compound & symmetry & functional & result \\
\hline
BeCdSn2P4 & I-4 & r²SCAN & energy of formation -0.2 eV per atom \\
LiPbInO4 & P4_322 & r2SCAN+rVV10 & energy of formation -1.6 eV per atom \\
TiO(SO4) & Pna2_1 & r²SCAN & net moment 0.0 μB per atom \\
Li3InO3 & P-31c & derived from HSE06, and from the study of doping limits (r2SCAN, against HSE06's band edges) & span between the two doping limits 1.73 eV \\